First-principles data

formula & symmetry & functional & volume [Å³/atom] \\
\hline
As$_{2}$Be$_{2}$Ra & I4/mmm, #139 & PET-MAD-S 1.6 (machine-learned potential) & 21.0 \\
In$_{3}$Mg$_{2}$Rh & R$\bar{3}$m, #166 & rev-vdW-DF2 & 21.4 \\
Al$_{5}$Nb$_{3}$ & Fmm2, #42 & MACE-MPA-0 (machine-learned potential) & 16.8 \\
La$_{3}$P$_{3}$Se$_{2}$Sr$_{3}$Te & Cm, #8 & SevenNet-l3i5 (machine-learned potential) & 30.7 \\